Computed values

PBEsol+DMFT run on AuNi2Fe (No. 166) finished: largest lasting moment of a d shell in the paramagnet = 2.563 μB, largest instantaneous moment of a d shell = 2.779 μB
PBEsol+DMFT run on Fe3As2O8 (P-1), -1% biaxial strain in the (001) plane finished: largest lasting moment of a d shell in the paramagnet = 3.868 μB, largest instantaneous moment of a d shell = 3.886 μB